{"compound": "Ti2Ru3RhAl2", "space_group": "P4/mmm", "method": "PET-OMAD-S (machine-learned potential)", "bulk modulus K [GPa]": 201}
{"compound": "Mg2ZrO4", "space_group": "C2/m", "method": "DFT-PBEsol", "bulk modulus K [GPa]": 135}
{"compound": "Li2 S2 Se1 Si1", "space_group": "Cc", "method": "SevenNet-l3i5 (machine-learned potential)", "bulk modulus K [GPa]": 28}
{"compound": "Cu1 Hf3 Zn2", "space_group": "P4/mmm", "method": "hybrid DFT (HSE06)", "bulk modulus K [GPa]": 121}